Calculated properties

Within r²SCAN+U, Ba2ScWO6 [R-3m] is found to have an absolute value of eQV_zz/h at the scandium nucleus of 1.15 MHz, a frequency of the uppermost Sc NQR line of 0.246 MHz, a W-site V_zz of -28.7 ×10²¹ V/m², an EFG asymmetry parameter η at the W site of 0.00, an O-site V_zz of 2.30 ×10²¹ V/m² and an EFG asymmetry parameter η at the O site of 0.88.

Within r²SCAN shifted to the HSE06 gap, GaRhO3 [R-3] is found to have a direct absorption onset at α = 1 μm⁻¹ of 3.39 eV, a theoretical absorption onset energy minus bandgap of 0.04 eV, a direct absorption onset at α = 10 μm⁻¹ of 3.48 eV, an absorption coefficient at 589 nm from direct transitions of 0.00 per μm and an ideal solar cell efficiency η (thickness L = 0.5 μm, direct absorption) of 1.7 %.